Calculated properties

AM05 predicts that Ba$_3$In$_2$BiSb$_3$ (space group Cm) (remark: doubtful: it includes the strain energy of another functional's geometry) has a ΔH$_{mix}$ relative to Ba$_3$In$_2$Bi$_4$ (C2/m) and Ba$_3$In$_2$Sb$_4$ (C2/m) of 0.006 meV per atom.